Calculated properties

filled β-Mn-type Mo3Ni2N, S substitutional on N (S_N), 1 in 4; PBEsol; near-Fermi-level density of states (DOS, window half-width ≈ 0.4 eV) 0.675 states/eV per atom
hexagonal AgIn3 intermetallic (P-6m2, #187), (11-20) surface plane, 9.7 Å film; AM05; calculated band gap 0.00 eV
Ge9Si5 (Cm), neutral Si vacancy (site 4 of 5), 42-atom cell; DD-RSH-CAM (remark: doubtful: a hybrid seldom loses a moment, so this one has probably kept a false state from its start); total spin moment per cell 0.000 Bohr magnetons; maximum atom-resolved spin moment 0.000 Bohr magnetons
trigonal InGaSSe (P3m1, #156), sheet, 2 layers; LDA; E_vac − E_CBM 5.03 eV
cubic Sr4BiTe3 (strontium bismuth telluride) (Pm-3m, #221), neutral Te-on-Sr antisite defect (Te_Sr) (next to 2 Bi and 4 Te), 32-atom cell; r2SCAN+SOC; near-Fermi-level density of states (DOS, window half-width ≈ 0.4 eV) 0.345 states/eV per atom
YHBr2 (R3m), neutral H interstitial, 28-atom cell, from the pure elements; rVV10; E_form 2.60 eV
NiAs-type TiS, Bi substitutional on Ti (Bi_Ti), 1 in 18; r²SCAN; ΔE_sub 5.89 eV
tetragonal TaAu5 intermetallic (P4/mmm, #123), neutral vacancy on the Au sublattice (V_Au) (site 2 of 3), 24-atom cell, Au-rich; PBEsol; E_form 0.82 eV
cubic Ni2As (nickel arsenide) (Fm-3m, #225), (1 1 1) surface plane, 12.5 Å film; HSEsol; calculated band gap 0.00 eV
orthorhombic Hf2ZrCrN4 (hafnium zirconium chromium nitride) (Pmmm, #47); r²SCAN; lattice constant a 3.157 Å; b 4.506 Å; unit cell dimension c 6.298 Å; volumetric mass density 10.31 g cm⁻³; mean nearest-neighbour distance 2.201 Å; average distance from Hf to its 6 nearest neighbors 2.238 Å
rhombohedral Ba3Au intermetallic (R-3m, #166), (11-20) surface plane, 13.8 Å film; r²SCAN; E_surf 0.42 J m⁻²
cubic ZrTiMoPd intermetallic (F-43m, #216), (1 1 0) surface plane, 9.1 Å film; PBEsol; calculated band gap 0.00 eV